1. initially clean W(110) with 4.7 Cl atoms added per nm², recoil ejection of WCl from the surface, kick along the outward normal to the group WCl as a whole with ligands that it shared with its neighbours, which has 10 W-W, 1 W-Cl and 2 Cl-W bonds to the surface and whose W lies 1.83 Å below the highest atom, 0.85 nm² cell at 0 K: DFT (r2SCAN) mean length of its W-W bonds to the surface (before the kick) 2.93 Å, length of its W-Cl bond to the surface (before the kick) 2.62 Å, mean length of its Cl-W bonds to the surface (before the kick) 2.53 Å, W-Cl bond length within the group (before the kick) 2.61 Å, total Bader charge of the group (before the kick) -0.36 e, Bader charge of the kicked W (before the kick) 0.23 e